Computed values

When K_Cu in a-Cu50Ta50 (averaged over sites) is calculated with RPBE on r2SCAN geometries (remark: not checked against measurements; a learned potential made the glass; some hops differ from the host atom's; only 2 sites gave a value; sites were chosen for an easy hop of the host's atom), the solute–vacancy binding energy for an adjacent Cu vacancy (positive = attraction) is 0.78 eV. We ran RPBE on r2SCAN geometries on In_Cu in a-Cu50Ta50 (averaged over sites) (remark: not checked against measurements; a learned potential made the glass; only 1 site gave a value; sites were chosen for an easy hop of the host's atom) and found that its solute–vacancy binding energy for an adjacent Cu vacancy (positive = attraction) is -0.07 eV and its Em (hop into adjacent Cu vacancy) is 0.66 eV.